Simulation summary

crystal, method, remark, Cl-B bond length in the transition state (breaking bond) [Å], "transition-state imaginary-mode wavenumber with immobile slab atoms, sign dropped [cm-1]", Bader charge on the adsorbate in the transition state (net) [e], "ZPE correction to E_a,fwd [eV]"
bond scission of adsorbed BHCl2 that gives BHCl* and Cl* on rhodium (100), rev-vdW-DF2, further bonds break past the saddle, 2.20, 158, -0.24, -0.02